First-principles data

formula & space group & case & method & remark & result \\
\hline
4H-silicon carbide & - & complex of a carbon vacancy defect and aluminum substituting for silicon, 4H polytype, charge -1, Cs symmetry, atom: the defect's Al, with 3 C as neighbours & r²SCAN & the ground state's spin is unsure & on-site force constant (stiffest axis, with all other atoms held) 19.5 eV/Å²; on-site force constant (middle axis, with all other atoms held) 14.7 eV/Å²; on-site force constant (softest axis, with all other atoms held) 6.92 eV/Å² \\
cubic yttrium oxide & - & complex of a hydrogen interstitial defect and a hydrogen interstitial defect, charge 0, C1 symmetry, atom: the defect's H nearest to O, with 1 O and 3 Y as neighbours & r²SCAN & the structure may be metastable in r2SCAN & on-site force constant (stiffest axis, with all other atoms held) 40.7 eV/Å²; on-site force constant (middle axis, with all other atoms held) 3.06 eV/Å²; on-site force constant (softest axis, with all other atoms held) 2.08 eV/Å²; harmonic zero-point energy with H less that with D 88 meV \\
α-alumina & R$\bar{3}$c, rhombohedral & complex of gallium substituting for aluminum and carbon substituting for oxygen, charge +3, C1 symmetry, atom: the defect's C, with 2 O, 1 Ga and 2 Al as neighbours & r²SCAN & - & on-site force constant (stiffest axis, with all other atoms held) 35.8 eV/Å²; on-site force constant (middle axis, with all other atoms held) 26.7 eV/Å²; on-site force constant (softest axis, with all other atoms held) 14.9 eV/Å² \\